Calculated properties

According to PBEsol on HSE06 geometries, titanium-site nickel (Ni$_{\mathrm{Ti}}$) in rutile (titanium dioxide) (+2 charge state, spin-1, near-Cs symmetry) (remark: a lower, rearranged state exists; the ground state is unsure; not a gapped ground state in this method) has a total spin population on the Ni atoms of 0.13 electrons, a total spin population on the O atoms of 2.01 electrons and a total spin population on the Ti atoms of -0.14 electrons.